DFT results

- dissociative (e,2e) reaction of gas-phase TaF(OH) leading to neutral Ta(OH) and the F⁺ ion: ωB97M-V//ωB97X-D3(BJ) (remark: not checked against measurements; a ground state's spin is unsure) 0 K thermochemical limit for the reaction 23.96 eV
- breaking of the Ge-O bond in a cluster model of SiGe oxide, GeF$_{3}$-OSiH$_{3}$, on reaction with HF in the aqueous phase, associative attack at 1 molar etchant, with 3 more water molecules included explicitly: ωB97M-V/SMD//B3LYP-D4 (remark: this method missed its lab check; no saddle was found, so a constrained structure stands in for it; in ωB97M-V/SMD it lies below a neighboring minimum, so is no barrier from that side) ΔG of TS1 for Ge-O bond formation at 25 °C with respect to the separate reactants 32.2 kJ mol⁻¹
- Ru(0001), with a quarter layer of O in hcp hollows (2×2), Ru atom (bonded to 8 C) of intact adsorbed RuCpEt(CO)2, coverage 0.99 per nm²: RPBE ΔSCF on r2SCAN+rVV10 geometries (remark: its lab check passed, but had no case like this; at best metastable, as a reacted form is lower; less sure for a transition metal in a compound) binding energy E$_{b}$ of the ruthenium 3d5/2 level with respect to the Fermi energy after calibration to one experimental line 280.64 eV, ΔBE(Ru 3d5/2) vs. the substrate peak 0.65 eV
- polar o-phase (Pca21) HfO$_{2}$ containing uncompensated O vacancies at a site concentration of 1.56%, lattice-matched to the (111) plane of the polar phase at 0% biaxial strain, in its own lowest-energy orientation, Hf$_{32}$O$_{63}$ supercell: HSE06 on r2SCAN+rVV10 geometries (remark: not checked against measurements) energy of the highest filled state with respect to the polar Pca2_1 film's, with the anions as the alignment reference -0.01 eV, CBM relative to the polar Pca21 film's CBM, anion-aligned 0.00 eV
- the reaction Mo(PF3)6(g) + 2 SiH3N(CH3)2(g) → MoSi2(s) + 2 HN(CH3)2(g) + 6 PF3(g) + 2 H2(g): rev-vdW-DF2 (remark: this method missed its lab check, putting depositions too far uphill) reaction energy from total electronic energies 1.78 eV, Δ$_{r}$G at 200 °C, p$_{i}$ = 1 bar for every gas -3.52 eV, Δ$_{r}$G at 300 °C, p$_{i}$ = 1 bar for every gas -4.54 eV, Δ$_{r}$G at 400 °C, p$_{i}$ = 1 bar for every gas -5.55 eV
- CH$_{3}$NH on Rh(111): rev-vdW-DF2 net Bader charge of the adsorbate -0.18 e, change in work function due to adsorption of one adsorbate per 1.01 nm² -0.69 eV, highest harmonic vibrational frequency of the adsorbate 3310 cm⁻¹
- amorphous InGaZnO4 of low density (5.24 g/cm³), Ga atom (bonded to 4 O; to 5 O without the defect; 2.81 Å from the defect) at interstitial H (charge -1; as H on metal; nearest metals Ga at 1.5 Å, Zn at 2.7 Å, Ga at 2.8 Å, Ga at 3.0 Å and In at 3.0 Å): DFT (r2SCAN) (remark: such values missed their lab check; a learned potential made the glass; usually not the lowest form at this charge) nuclear quadrupole coupling constant C_Q of ⁷¹Ga 22.8 MHz, quadrupole asymmetry parameter η 0.55
- amorphous In-Ga-Zn-O (In:Ga:Zn = 2:1:1), O atom (bonded to 2 In and 2 Ga; to 3 In and 1 Ga without the defect; 3.23 Å from the defect) at interstitial H (charge -1; as a hydroxyl; nearest metals Ga at 2.4 Å, Zn at 2.6 Å, Ga at 2.6 Å, Ga at 2.6 Å and In at 2.9 Å): DFT (r2SCAN) (remark: such values missed their lab check; a learned potential made the glass; the structure isn't a minimum in HSE06; metals trap two of the electrons, and in HSE06 such forms are almost never as stable as charge +1; includes a lasting rearrangement of the glass) ¹⁷O quadrupolar coupling constant C_Q -2.99 MHz, quadrupole asymmetry parameter η 0.23
- an O vacancy near the interface of amorphous HfO2 on amorphous SiO2, 0.3 Å into the amorphous HfO2 from interface 1: DFT (r2SCAN) (remark: one site in one model; shallow levels aren't counted; a lower structure may be missing) most stable defect charge state with the Fermi energy at the amorphous HfO$_{2}$ valence-band edge 2 e, most stable charge state when E$_{F}$ lies at the CBM of a-HfO$_{2}$ 0.00 e
- gas-phase reaction Si(CH3)3(NHSi(CH3)3) + SiH(OSiH3)3 → Si(CH3)3(Si(OSiH3)3) + Si(CH3)3(NH2), second reactant: a molecular model of a hydride; surface modeled: silica: transition-state theory with Eckart tunneling on ωB97M-V//ωB97X-D3(BJ) (remark: not checked against measurements) log₁₀[k$_{∞}$(100 °C)/(cm³ molec⁻¹ s⁻¹)] -47.3, log₁₀[k$_{∞}$(200 °C)/(cm³ molec⁻¹ s⁻¹)] -40.9, log₁₀[k$_{∞}$(300 °C)/(cm³ molec⁻¹ s⁻¹)] -36.6, log₁₀[k$_{∞}$(400 °C)/(cm³ molec⁻¹ s⁻¹)] -33.7
- Si on C's site near the interface of SiO2 on 4H-SiC(1-100), 0.2 Å into the amorphous SiO2 from interface 1, at a site bonded to 1 O + 3 Si: DFT (r2SCAN) (remark: one site in one model; the same calculation in HSE06 missed its lab check) Fermi level above the 4H-SiC VBM at which charge states +1 and 0 have equal formation energy 0.24 eV
- cubic RuAl intermetallic [Pm$\bar{3}$m], bound O–vacancy pair, with the vacancy on the Ru site,, O coordinated by 2 Al and 3 Ru, vacancy formation energy included, O referenced to O$_{2}$ gas and removed Ru to elemental Ru: r2SCAN+rVV10 on rescaled r2SCAN geometries (remark: not checked against measurements) solution energy E$_{sol}$ excluding zero-point energy -0.16 eV, E$_{sol}$ incl. r2SCAN ZPE -0.12 eV
- a-GaZnO (Ga:Zn = 1:2), O atom (bonded to 4 Zn; 3.82 Å from the defect) at interstitial H (charge -1; as H on metal; nearest metals Zn at 1.7 Å, Zn at 1.7 Å, Zn at 2.8 Å, Ga at 2.8 Å and Zn at 3.1 Å): DFT (r2SCAN) (remark: such values missed their lab check; a learned potential made the glass; usually not the lowest form at this charge) ¹⁷O quadrupolar coupling constant C_Q 2.46 MHz, quadrupole asymmetry parameter η 0.54
- orthorhombic Pca2₁ HfO$_{2}$ with Ce on 12.5% of cation sites, the dopants ordered in consecutive neighbouring cation planes perpendicular to the polar phase's b axis, stress-free Hf$_{28}$Ce$_{4}$O$_{64}$ cell, monodomain, 1 = long axis, 3 = polarization direction with fluorite as the nonpolar reference: DFT (LDA) (remark: not checked against measurements) d33 -4.1 pm/V, d31 -0.5 pm/V, d32 -1.1 pm/V, d15 -0.8 pm/V, d24 8.7 pm/V, effective piezoelectric coefficient d33,f of a clamped film along c -4.66 pm/V
- (10$\bar{1}$0) surface of AlN with one NH$_{2}$ bonded to each outermost aluminum atom and one H to each outermost nitrogen atom, etch step *Al + *NH2 + HF(g) → *Al-F + NH3(g) (HF turning NH2 into NH3), A$_{cell}$ = 0.93 nm²: HSE06-D3(BJ)//r2SCAN+rVV10 (remark: the saddle covers only a later part of the step) calculated thin-slab energy gap at the reaction saddle point, taking surface states into account 4.74 eV
- electron-induced breakup of a free MoH$_{2}$Cl$_{3}$ molecule into structurally rearranged MoH$_{2}$Cl$_{2}$⁺, a neutral chlorine atom and 2 outgoing electrons: CCSD(T)//ωB97X-D3(BJ) (remark: not checked against measurements; a ground state's spin is unsure) 0 K thermochemical limit for the reaction 12.05 eV